DFT results

NiCo2Se4 (Fd-3m) by r2SCAN -> heat of formation -0.4 eV atom⁻¹
Sr2CuAu3Ge4 (P-4m2, #115) by r2SCAN -> hyperbolic bandwidth 0.00 eV, mean interband ε″ (800–2500 nm) 30
Pt2AuGe4 (C2/m, #12) by r2SCAN -> hyperbolic bandwidth 0.00 eV, mean interband ε″ (800–2500 nm) 44
RbCa(CO3)F (rubidium calcium carbonate fluoride) (P-6m2, #187) by r2SCAN -> E(VB) − E(VB−1) 1.20 eV
RbCo2Cl6 (C2/c, #15) by r2SCAN+U+rVV10 -> energy above the convex hull 140 meV per atom, crystallographic density D_x 2.74 g cm⁻³
C13H13NO3S (P-1, #2) by r2SCAN+rVV10 -> effective mass of electrons 4.70 m_0
Rh3ZnGa2 (P4/mmm, #123) by r2SCAN -> interband contribution to ε_2 at 0.5 eV 16, interband contribution to ε_2 at 0.75 eV 15, interband contribution to ε_2 at 1 eV 17, interband contribution to ε_2 at 1.25 eV 19, interband contribution to ε_2 at 1.5 eV 19, interband contribution to ε_2 at 2 eV 18
CaScFe2Si2C (Cm) by r2SCAN+SOC -> magnetocrystalline anisotropy coefficient 0.059 MJ/m³, magneto-crystalline anisotropy energy E_MCA 0.019 meV per magnetic atom
K2NaInI4 (P2/m, #10) by r2SCAN+rVV10 -> effective mass of electrons 0.57 m_0
LuInI6 (C2) by r2SCAN+rVV10 -> hole mass along an axis tilted 3° from [101] 0.68 m_0, hole mass along an axis tilted 3° from [10−1] 2.3 m_0, effective mass of holes in the b direction 3.5 m_0
CoNi6Pt5 (Immm, #71) by r2SCAN -> Co atomic magnetic moment μ(Co) 2.15 μB
TiNbS4 (C2/m) by r2SCAN+rVV10 -> λ_dip (reflectance) 410 nm, minimum reflectance of the dip 21 %
Ca2Rh2Bi (C2/c, #15) by r2SCAN -> heat of formation -0.6 eV atom⁻¹
Sc2Zr (C2/m, #12) by r2SCAN -> elastic constant C44 39.0 GPa, elastic constant C55 40.0 GPa, elastic constant C66 38.4 GPa, elastic constant C15 1.1 GPa, elastic constant C25 3.9 GPa, elastic constant C35 1.8 GPa
SnTa3S6 (P63/mcm) by r2SCAN (remark: metallic, and in good metals electrons carry most of the heat) -> electronic thermal conductivity from the Wiedemann–Franz law at room temperature 10 W m⁻¹ K⁻¹, B/G 1.49, v_l 4.44 km/s, v_t 2.64 km/s, mean acoustic wave velocity 2.93 km/s, Debye temperature T_D 315 K, κ_ph,min 0.71 W m⁻¹ K⁻¹
AcMnAsO6 (P312, #149) by r2SCAN+U -> Curie–Weiss temperature -3.8 K
Hf5AgSn3 (P63/mcm, #193) by r2SCAN -> N(E_F) 0.62 per eV per atom
MoCr4Al (F-43m, #216) by r2SCAN -> EFG V_zz (Mo) 0.00 ×10²¹ V/m², EFG V_zz (Cr) -3.90 ×10²¹ V/m², asymmetry parameter of the electric field gradient at Cr 0.00, magnitude of e²qQ/h at the Cr site 14.1 MHz, highest ν_NQR(Cr) 7.07 MHz, EFG V_zz (Al) 0.00 ×10²¹ V/m²
Ba3Ir2Zn7 (I4/mmm) by r2SCAN -> Ba 5d PDOS at E_F (states/eV/Ba atom) 0.61, Ir 5d PDOS at E_F (states/eV/Ir atom) 0.17, Zn 3d PDOS at E_F (states/eV/Zn atom) 0.006
Ni3As2 (trinickel diarsenide) (Ibam, #72) by r2SCAN -> shear elastic modulus 58.3 GPa, modulus of elasticity in tension 154 GPa, Poisson's ratio ν 0.32, crystallographic density D_x 8.20 g cm⁻³, B 146 GPa, A^U 0.79 [experiment: Ni3As2 (tetragonal): density 7.86 g/cm³ (273 K)]
Na4Au2AsP (Amm2, #38) by r2SCAN -> average partial charge on sodium by Bader partitioning 0.82 e, average partial charge on gold by Bader partitioning -0.59 e, average partial charge on arsenic by Bader partitioning -1.08 e, average partial charge on phosphorus by Bader partitioning -1.04 e
Ba2Pb3O8 (C2/m) by r2SCAN -> NN Pb–O separation 2.16 Å, NN Ba–O separation 2.60 Å
Cs3SrPb2Cl9 (P-3m1, #164) by r2SCAN+rVV10 -> m*_DOS (electrons) 0.62 m_0, effective density of states in the conduction band at room temperature 1.2e+19 per cm³, energy of the next conduction band above the lowest one 0.11 eV, hole effective mass m_p* 0.67 m_0, valence band DOS mass 0.62 m_0, effective density of states in the valence band at room temperature 1.2e+19 per cm³
BaSrBiF2 (I4mm) by r2SCAN+rVV10 -> Drude plasma energy ħΩ_p 4.07 eV, √⟨v_F²⟩ 10.1 ×10⁵ m/s, product of electrical resistivity ρ and carrier mean free path λ 29.7 ×10⁻¹⁶ Ω m², lowest plasma frequency ω_p 0.14 eV, max. plasma freq. 4.99 eV, ρ_0λ along the best axis 19.8 ×10⁻¹⁶ Ω m²